- Al2O3-covered GaN(0001), mean line of the regular Ga atoms inside the GaN in a stack: HSE06 ΔSCF (remark: one small model of the interface; the glass has partly ordered) solid-minus-gas difference in gallium 2p binding energy, taken from the top of the GaN valence band for the solid and from the vacuum level for GaCl3 gas -11.11 eV
- epitaxial Al0.25Ga0.75As constrained to the in-plane lattice of its GaAs(001) substrate, mean line of the regular Ga atoms inside the GaAs in a stack: HSE06 ΔSCF (remark: one small model of the interface; the alloy is an ordered stand-in) solid-minus-gas difference in gallium 2p binding energy, taken from the top of the GaAs valence band for the solid and from the vacuum level for GaCl3 gas -9.68 eV
- amorphous Al2O3 on amorphous InGaZn4O7, mean line of the regular Ga atoms inside the amorphous InGaZn4O7 in a stack: HSE06 ΔSCF (remark: one small model of the interface) EB(Ga 2p, solid, from a-InGaZn4O7 VBM) − EB(Ga 2p, GaCl3 gas, from E_vac) -11.01 eV
- SiO2-covered GaN(1-100), mean line of the regular Ga atoms inside the GaN in a stack: HSE06 ΔSCF (remark: one small model of the interface) solid-minus-gas difference in gallium 2p binding energy, taken from the top of the GaN valence band for the solid and from the vacuum level for GaCl3 gas -11.11 eV
- pseudomorphic GaP on Si(001), mean line of the regular Ga atoms inside the GaP in a stack: PBEsol ΔSCF on HSE06 geometries (remark: one small model of the interface) difference of the Ga 2p binding energy from that of gaseous GaCl3 (the solid's counted from the valence band maximum of Si, and the gas's from the vacuum level) -8.81 eV
- model 2 of an amorphous SiO2 film on amorphous InGaZnO4, mean line of the regular Ga atoms inside the amorphous InGaZnO4 in a stack: HSE06 ΔSCF (remark: one small model of the interface) EB(Ga 2p, solid, from a-InGaZnO4 VBM) − EB(Ga 2p, GaCl3 gas, from E_vac) -11.16 eV
- Al2O3-covered Al0.25Ga0.75N(0001), mean line of the regular Ga atoms inside the Al0.25Ga0.75N in a stack: r2SCAN ΔSCF on HSE06 geometries (remark: one small model of the interface; the glass has partly ordered) solid-minus-gas difference in gallium 2p binding energy, taken from the top of the Al0.25Ga0.75N valence band for the solid and from the vacuum level for GaCl3 gas -10.66 eV
- slab of GaN with Si3N4-covered polar faces, mean line of the regular Ga atoms inside the GaN in a stack: HSE06 ΔSCF (remark: one small model of the interface) solid-minus-gas difference in gallium 2p binding energy, taken from the top of the GaN valence band for the solid and from the vacuum level for GaCl3 gas -11.12 eV
- Al2SiO5-covered GaN(0001), mean line of the regular Ga atoms inside the GaN in a stack: PBEsol ΔSCF on HSE06 geometries (remark: one small model of the interface) solid-minus-gas difference in gallium 2p binding energy, taken from the top of the GaN valence band for the solid and from the vacuum level for GaCl3 gas -10.21 eV
- amorphous SiO2 on β-Ga2O3(010), mean line of the regular Ga atoms inside the β-Ga2O3 in a stack: PBEsol ΔSCF on HSE06 geometries (remark: one small model of the interface) difference of the Ga 2p binding energy from that of gaseous GaCl3 (the solid's counted from the valence band maximum of β-Ga2O3, and the gas's from the vacuum level) -10.48 eV
- SiO2 on the polar faces of Al0.25Ga0.75N, mean line of the regular Ga atoms inside the Al0.25Ga0.75N in a stack: HSE06 ΔSCF (remark: one small model of the interface) solid-minus-gas difference in gallium 2p binding energy, taken from the top of the Al0.25Ga0.75N valence band for the solid and from the vacuum level for GaCl3 gas -11.26 eV
- Al2O3 on Ga-terminated GaAs(001), mean line of the regular Ga atoms inside the GaAs in a stack: PBEsol ΔSCF on HSE06 geometries (remark: one small model of the interface) solid-minus-gas difference in gallium 2p binding energy, taken from the top of the GaAs valence band for the solid and from the vacuum level for GaCl3 gas -9.11 eV
- a-Al2O3 on a-InGa3Zn2O8, mean line of the regular Ga atoms inside the amorphous InGa3Zn2O8 in a stack: r2SCAN ΔSCF on HSE06 geometries (remark: one small model of the interface) EB(Ga 2p, solid, from a-InGa3Zn2O8 VBM) − EB(Ga 2p, GaCl3 gas, from E_vac) -10.27 eV
- a-Al2O3 on (-201)-oriented β-Ga2O3, mean line of the regular Ga atoms inside the β-Ga2O3 in a stack: PBEsol ΔSCF on HSE06 geometries (remark: one small model of the interface; the glass has partly ordered) difference of the Ga 2p binding energy from that of gaseous GaCl3 (the solid's counted from the valence band maximum of β-Ga2O3, and the gas's from the vacuum level) -10.38 eV
- Al2O3 on In0.5Ga0.5As(001) (As-term.), mean line of the regular Ga atoms inside the In0.5Ga0.5As in a stack: HSE06 ΔSCF (remark: one small model of the interface; the alloy is an ordered stand-in) solid-minus-gas difference in gallium 2p binding energy, taken from the top of the In0.5Ga0.5As valence band for the solid and from the vacuum level for GaCl3 gas -9.56 eV